Simulation summary

With r²SCAN molecular dynamics, we obtain for the recoil ejection of Si from the surface of adsorbate-free buckled-dimer Si(100)-p(2×2) surface (kick 25° from the outward normal at a random open azimuth to the Si atom, which has 3 Si-Si bonds to the surface and is outermost, 1.18 nm² cell at 0 K, one trajectory after a recoil of 9.555 eV) a kinetic energy of the Si along the normal (at 79.77 fs) of 0.77 eV and a kinetic energy of the Si along the normal (at 104.48 fs) of 0.44 eV.